Computed values

formula	symmetry	case	method	remark	energy relative to the Cm ordering with 62% unlike pairs [meV atom⁻¹]
SnGe2Si	Cm, #8	Cm configuration, 50% heteroatomic pairs	revTPSS	doubtful: it includes the strain energy of another functional's geometry	9.429